DFT results

crystal  system  functional  remark  result
an isolated pair of neutral Si and Cr atoms  lowest electronic state found, head-on collision, by centre-of-mass energy  scalar-relativistic Hartree-Fock  not checked against measurements  distance of closest approach (at 1000 eV) 0.4439 Å; distance of closest approach (at 3000 eV) 0.2917 Å
free pair of neutral boron and tungsten atoms  head-on approach along the lowest potential curve found, at the stated c.m. energy  scalar-relativistic LDA  not checked against measurements  distance of closest approach (at 1000 eV) 0.4146 Å; distance of closest approach (at 3000 eV) 0.2708 Å
free pair of neutral sodium and ruthenium atoms  head-on approach along the lowest potential curve found, at the stated c.m. energy  scalar-relativistic LDA  not checked against measurements  distance of closest approach (at 1000 eV) 0.4916 Å; distance of closest approach (at 3000 eV) 0.3236 Å
free pair of neutral cadmium and gold atoms  head-on approach along the lowest potential curve found, at the stated c.m. energy  scalar-relativistic r2SCAN  not checked against measurements  distance of closest approach (at 1 eV) 2.071 Å; distance of closest approach (at 3 eV) 1.959 Å; distance of closest approach (at 10 eV) 1.765 Å; distance of closest approach (at 30 eV) 1.540 Å; distance of closest approach (at 100 eV) 1.263 Å; distance of closest approach (at 300 eV) 1.006 Å
free pair of neutral boron and vanadium atoms  head-on approach along the lowest potential curve found, at the stated c.m. energy  scalar-relativistic MP2  not checked against measurements  distance of closest approach (at 1 eV) 1.313 Å; distance of closest approach (at 3 eV) 1.240 Å; distance of closest approach (at 10 eV) 1.084 Å; distance of closest approach (at 100 eV) 0.692 Å; distance of closest approach (at 300 eV) 0.4961 Å; distance of closest approach (at 1000 eV) 0.3081 Å
free pair of neutral niobium and osmium atoms  head-on approach along the lowest potential curve found, at the stated c.m. energy  scalar-relativistic MP2  not checked against measurements  distance of closest approach (at 300 eV) 0.941 Å; distance of closest approach (at 1000 eV) 0.714 Å; distance of closest approach (at 3000 eV) 0.525 Å
free pair of neutral titanium and palladium atoms  head-on approach along the lowest potential curve found, at the stated c.m. energy  scalar-relativistic Hartree-Fock  not checked against measurements  distance of closest approach (at 1 eV) 1.992 Å; distance of closest approach (at 3 eV) 1.814 Å; distance of closest approach (at 10 eV) 1.537 Å; distance of closest approach (at 30 eV) 1.293 Å; distance of closest approach (at 100 eV) 1.032 Å; distance of closest approach (at 300 eV) 0.808 Å
free pair of neutral boron and sodium atoms  head-on approach along the lowest potential curve found, at the stated c.m. energy  scalar-relativistic r2SCAN  not checked against measurements  distance of closest approach (at 1 eV) 1.705 Å; distance of closest approach (at 3 eV) 1.494 Å; distance of closest approach (at 10 eV) 1.151 Å; distance of closest approach (at 30 eV) 0.849 Å; distance of closest approach (at 100 eV) 0.603 Å; distance of closest approach (at 300 eV) 0.416 Å